First-principles data

According to r2SCAN+rVV10, Ba/Zr co-doped CaTiO3 perovskite (6 Ba replacing Ca and 6 Zr replacing Ti per 8 f.u.) (stress-free P1 structure, one SQS configuration) (remark: not checked against measurements) has an effective coordination number (ECN) of barium of 10.7, a maximum displacement of barium atoms from their ideal sites of 0.16 Å, an average bond length at the Zr sites of 2.094 Å, a shortest nearest-neighbour bond length at Zr sites of 2.029 Å, an effective coordination number (ECN) of zirconium of 5.9 and a maximum displacement of zirconium atoms from their ideal sites of 0.09 Å.
At the r2SCAN+rVV10 level, polar orthorhombic (Pca21) Hf0.5Zr0.5O2 with Ba on 3.12% of the cation sites and compensating vacancies on 1.56% of the O sites (clamped to the polar phase's (111) plane at -2% biaxial strain, in its own lowest orientation, one quasi-random Zr16Hf15BaO63 cell) shows an effective CN of Ba of 6.9, a d_mean(Ba), bond length of 2.579 Å, an effective CN of Hf of 6.7, a d_mean(Hf), bond length of 2.115 Å, an effective CN of Zr of 6.7 and a d_mean(Zr), bond length of 2.131 Å.